DFT results

Calculations on a surface Ta atom (bonded to 5 N, and to N of the adsorbate; 0.5 Å below the adsorbate-free surface's top heavy atom; one of 3 alike) beside intact adsorbed Zr(NEtMe)4 on adsorbate-free cubic-phase TaN(100) with structural distortion (surface coverage 0.65 nm⁻²) with r²SCAN ΔSCF on r²SCAN+rVV10 geometries (remark: its lab check passed, but had no case like this; the thin slab distorts; the surface is metastable, as it has a lower form; the slab is probably too thin, so it may be 0.4 eV off) yield a ΔE_B(Ta 4f7/2) relative to the substrate line of -0.06 eV, an initial-state component of the Ta 4f7/2 binding energy shift with respect to the substrate line of -0.12 eV and a Ta 4f7/2 core-level shift from the substrate line (final-state part only) of 0.06 eV.